crystal & theory & remark & result \\
\hline
tetragonal ZnSiAs$_2$ (110)/cubic CuBr (110) stack & r²SCAN+rVV10 & - & work of separation 0.91 J/m²; shortest distance across 2.28 Å; interface dipole 0.06 eV \\
Zr$_3$Ta/ZrO$_2$ & r²SCAN & a learned potential made the glass; this method failed a lab check: effective work function on HfO₂ & effective work function 3.712 eV \\
orthorhombic Ir$_2$Si (001)/orthorhombic Sr$_2$Ge (001) stack & r²SCAN+rVV10 & this method failed a lab check: work of separation & work of separation 2.26 J/m² \\
P-4m2 Si3Ge(110) [diamond structure (100)] on I-42d ZnSnP2(100) & r²SCAN+rVV10 with HSE06 band edges & not checked against measurements & valence offset (film less substrate) -0.02 eV; conduction offset (film less substrate) -0.91 eV \\